When Ga₆Pt₇Y₄ [Im-3m, #229] is calculated with r²SCAN, the atomic volume is 17.9 Å³ per atom.
When GaFeZnSe₄ [I-4, #82] is calculated with r²SCAN, the atomic volume is 24.2 Å³ per atom.
We ran PBEsol on LaCoH3 [Cmcm] and found that its atomic volume is 10.6 Å³ per atom.
We ran r2SCAN+rVV10 on RuTlF₆ [R-3, #148] and found that its atomic volume is 14.7 Å³ per atom.